## α-quartz SiO2(0001) surface at a geminal hydroxyl coverage of 9.7 nm⁻², In atom (bonded to 3 Cl, and to O of the surface) of intact adsorbed InCl3, adsorbate coverage of 0.70 per nm²
r2SCAN+rVV10 results
shortest bond length In-Cl: 2.31 Å
longest bond length In-Cl: 2.36 Å
bond length In-O (to the surface): 2.21 Å
height above the adsorbate-free surface's top heavy atom: 2.0 Å